Computed values

We ran PBEsol on Au2SbTe (space group #187) and found that its c-axis resistivity–mean free path product is 10.49 10⁻¹⁶ Ω m².
When BiRbSeTe (space group #160) is calculated with PBEsol, the formation energy per atom is -0.68 eV atom⁻¹.
When ordered Zr0.25Ti0.75Cu (space group #99) is calculated with HISS, the computed band gap Eg is 0.00 eV.
When Co2Ni2GePb (space group #99) is calculated with PBEsol (remark: doubtful: the cell is unstable against strain in DFT), the elastic constant C11 is 170.6 GPa, the elastic constant C12 is 152.3 GPa, the elastic constant C13 is 137.7 GPa, the elastic constant C33 is 174.9 GPa and the elastic constant C44 is -26.95 GPa.